DFT results

Na2MgSnSe4 [C2] was studied in r2SCAN+rVV10, where its calculated smallest same-k valence-to-conduction gap with SOC equals 1.81 eV. Within r2SCAN+U, SrLaCoFeO6 [Cm] is found to have an effective DOS Nv (T = 300 K) of 5.8e+19 cm⁻³, an energy separation to the next valence band of the same spin of 0.00 eV and an energy separation between the spin-up and spin-down valence-band maxima of 0.56 eV. Within DFT-r2SCAN, LaFe2Si [R-3m] is found to have a closest Fe–Si contact distance of 2.38 angstrom and a closest La–Fe contact distance of 2.89 angstrom. La2NiN3 [Immm] was studied in DFT-HSE06, where its calculated band gap equals 0.00 eV.